{"formula": "amorphous InGaZnO4 quenched at 3 K/ps", "case": "O atom (bonded to 1 In, 1 Ga and 1 Zn; to 1 In, 1 Ga and 2 Zn without the defect; 3.59 Å from the defect) at interstitial H (charge -1; as a hydroxyl; nearest metals Ga at 2.4 Å, Zn at 2.6 Å, Ga at 2.6 Å, In at 2.7 Å and In at 2.9 Å)", "xc": "r²SCAN", "remark": "not checked against measurements; a learned potential made the glass; metals trap two of the electrons, and in HSE06 such forms are almost never as stable as charge +1; includes a lasting rearrangement of the glass; without the cell's charged background, about 0.2 eV higher per unit of positive charge; with the core hole its sign may differ", "initial-state O 1s core-level binding energy shift relative to the O average in the defect-free film [eV]": -0.79, "initial-state O 1s core-level binding energy shift relative to the same atom in the defect-free structure [eV]": -0.67}